First-principles data

TlNiInF<sub>6</sub> (P312, #149) / CHGNet 0.3.0 (machine-learned potential) / lowest q = 0 optical phonon frequency ν<sub>opt</sub> (minus sign if imaginary) 23.21 cm-1
CoAu<sub>5</sub> (C2/m, #12) / EAM (force field) / lowest q = 0 optical phonon frequency ν<sub>opt</sub> (minus sign if imaginary) 54.77 cm-1
Zr<sub>2</sub>WAl (P4/mmm, #123) / optPBE-vdW / lowest q = 0 optical phonon frequency ν<sub>opt</sub> (minus sign if imaginary) 128.0 cm-1
LuAu<sub>2</sub> (P6/mmm, #191) / vdW-DF-cx / lowest q = 0 optical phonon frequency ν<sub>opt</sub> (minus sign if imaginary) 43.35 cm-1
Fe7Ga (I4/mmm) / PET-OMat-S (machine-learned potential) / lowest q = 0 optical phonon frequency ν<sub>opt</sub> (minus sign if imaginary) 138.1 cm-1
YAuOTe (Cmme, #67) / SevenNet-l3i5 (machine-learned potential) / lowest q = 0 optical phonon frequency ν<sub>opt</sub> (minus sign if imaginary) 21.33 cm-1
Co<sub>4</sub>Pt<sub>5</sub>Cu (P4/mmm, #123) / PBEsol / lowest q = 0 optical phonon frequency ν<sub>opt</sub> (minus sign if imaginary) 47.20 cm-1
Y<sub>6</sub>SiGe<sub>5</sub> (C2, #5) / SevenNet-l3i5 (machine-learned potential) / lowest q = 0 optical phonon frequency ν<sub>opt</sub> (minus sign if imaginary) 70.70 cm-1
CaMg<sub>2</sub>Ir (Cmcm, #63) / PET-OMAD-S (machine-learned potential) / lowest q = 0 optical phonon frequency ν<sub>opt</sub> (minus sign if imaginary) 51.56 cm-1
wolframite indium tantalate, -3% [100] uniaxial strain, lateral dimensions fixed / PBEsol / lowest q = 0 optical phonon frequency ν<sub>opt</sub> (minus sign if imaginary) 108.7 cm-1 / ε<sub>∞</sub> (isotropic average) 4.905 / mean long-wavelength refractive index 2.215
Zr3NbAl2C2 (P3m1) / PET-OMat-S (machine-learned potential) / lowest q = 0 optical phonon frequency ν<sub>opt</sub> (minus sign if imaginary) 68.58 cm-1
CeWO<sub>4</sub> (C2/c, #15) / CHGNet 0.3.0 (machine-learned potential) / lowest q = 0 optical phonon frequency ν<sub>opt</sub> (minus sign if imaginary) 77.59 cm-1
Hg<sub>2</sub>Zn<sub>5</sub>Te<sub>7</sub> (I-4m2, #119) / PBEsol / lowest q = 0 optical phonon frequency ν<sub>opt</sub> (minus sign if imaginary) 17.06 cm-1
In<sub>2</sub>ScPd<sub>3</sub> (P4/mmm, #123) / PBEsol / lowest q = 0 optical phonon frequency ν<sub>opt</sub> (minus sign if imaginary) 70.19 cm-1
CaPt<sub>2</sub>GaPb (P4/nmm, #129) / PBEsol / lowest q = 0 optical phonon frequency ν<sub>opt</sub> (minus sign if imaginary) 35.08 cm-1
SrSc<sub>2</sub>O<sub>4</sub> (strontium scandate) (Ama2, #40) / SevenNet-l3i5+D3(BJ) (machine-learned potential) / lowest q = 0 optical phonon frequency ν<sub>opt</sub> (minus sign if imaginary) -49.99 cm-1